At the rev-vdW-DF2 level, Ir(hfac)(CO)₂* → Ir(CF₃C(O)CC(CF₃)O)(CO)₂* + H* on Ir(211) + 7.7 NH/nm² (1.82 nm² cell, hfac: hexafluoroacetylacetonate) (remark: this method missed its lab check on clean surfaces' barriers; the barrier may be far too high, as the path may not begin at the reactant's lowest pose; it binds differently on the clean surface) shows an energy of the transition state less that on the clean surface, both relative to the gas of 2.46 eV.
At the PBE0-D3(BJ)/SMD//B3LYP-D4 level, the aqueous cleavage of the Si-N bond of Si(NH2)3-NH2 (a cluster model of silicon nitride) by H3PO4 (4 further explicit waters, etchant at 1 mol/L, a second alternative to the lowest path found, associative path) (remark: this method missed its lab check; ωB97M-V's Si-N barriers are far below those from measured etch rates) shows a Gibbs energy barrier at 25 °C (largest rise from the reactants or any minimum reached first) of 52.6 kJ/mol.
According to optB88-vdW//rev-vdW-DF2, the reaction MoI4* + H* → MoI3* + HI* on Si-terminated hexagonal MoSi2(10-11) (remark: this method puts whole depositions too far uphill; the surface itself rearranges) has a reaction energy (each species adsorbed separately) of 1.02 eV.
At the B2GP-PLYP-D3(BJ)//ωB97X-D3(BJ) level, the gas-phase dissociative electron attachment e⁻ + LaCl2(NHtBu) → LaCl2 + NHtBu⁻ (remark: not checked against measurements) shows a thermochemical threshold energy at 0 K of 3.29 eV.
At the r2SCAN with semicore states level, an O atom (bonded to 2 In and 2 Ga at 1.87 to 2.33 Å) in a-InGaZnO (In:Ga:Zn = 1:4:1) (defect-free, melt-quenched sample 5) (remark: such values missed their lab check; a learned potential made the glass) shows a quadrupole coupling C_Q of ¹⁷O of -2.77 MHz.
At the LAK on r2SCAN geometries level, GaAlAs₂ (P-4m2) doped with magnesium to 6.8×10²⁰ cm⁻³ (6.25% of the gallium sites) (ordered alloy, neutral dopants in a periodic supercell, undoped r2SCAN lattice parameters, without SOC) (remark: the same calculation in HSE06 missed its lab check) shows an optical effective mass along c (undoped host with as many holes in rigid bands) of 0.498 m_e and an optical effective mass perpendicular to c (undoped host with as many holes in rigid bands) of 0.499 m_e.
At the r2SCAN on HSE06 geometries level, substitutional magnesium on the hafnium site complexed with substitutional carbon on the oxygen site in HZO (Pc) (polar orthorhombic phase, Hf and Zr in alternate (001) planes, charge +1, spin 1/2, on the O site with 2 Hf and 1 Zr at a mean 2.11 Å, about C1 symmetry, nucleus: O with 2 Zr at 2.10 to 2.30 Å and 2 Hf at 2.13 to 2.20 Å, 2.61 Å from the atom with the most spin) (remark: this charge is never the stable one; in a test radical the isotropic part was over 25% off the all-electron value) shows an isotropic ¹⁷O hyperfine coupling a of -14.1 MHz and an axial ¹⁷O hyperfine coupling b (A∥ = a + 2b) of -3.65 MHz.
According to rev-vdW-DF2, the H-transfer step from adsorbed CH₂CHCHC to the Pt(111) surface, CH₂CHCHC* → CHCHCHC* + H* (remark: this method missed its lab check) has an activation barrier from the adsorbed reactant of 0.90 eV.
At the PBEsol level, wurtzite Al₀.₇₅Sc₀.₂₅N alloyed with Ca and Zr at 8.33% and 8.33% of the cation sites, respectively (zero external stress, single Al₂₈Sc₁₂Zr₄Ca₄N₄₈ SQS cell, concerted ferroelectric switching via layered hexagonal geometry) (remark: not checked against measurements) shows a switching barrier of 49.6 meV per formula unit, an energy of the reversed state relative to the start, with the dopants left in place of 8.1 meV per formula unit and a spontaneous polarization (half the charge switched along c) of 98.3 μC/cm².
According to CCSD(T)//ωB97X-D3(BJ), the gas-phase dissociation WO2H(OiPr) → WO2(OiPr) + H (remark: not checked against measurements; some of this molecule's thresholds have a large triples correction) has a bond dissociation energy at 0 K of 3.46 eV.
At the harmonic transition-state theory on optB88-vdW//rev-vdW-DF2 level, the reaction Mo(CH2CHCH2)Cp(CO)2* + O* → Mo(CH2CHCH2)(CO)2* + cyclo[CH(O)CHCHCHCH]* on Mo(321) (remark: the same calculation in rev-vdW-DF2 missed its lab check on barriers; an adsorbate's ring lies on the surface, and has nearly left its metal; the barrier may be far too high, as the path may not begin at the reactant's lowest pose; only an estimate, as no saddle converged) shows a log10 of the forward rate constant in s⁻¹ (200 °C, per site at unit coverages) of -12.8, a log10 of the forward rate constant in s⁻¹ (300 °C, per site at unit coverages) of -8.4 and a log10 of the forward rate constant in s⁻¹ (400 °C, per site at unit coverages) of -5.2.
At the DLPNO-CCSD(T)/CBS//B3LYP-D4 plus ωB97M-V/SMD solvation level, the aqueous reaction H2O2 + Al(OH)2(AsH2)(H2O) → H2O + Al(OH)2(OAsH2)(H2O) (undissociated molecules at 1 mol/L in pure water, no explicit solvent) (remark: checked against only a few measurements) shows a Gibbs energy of reaction at 25 °C of -399.8 kJ/mol.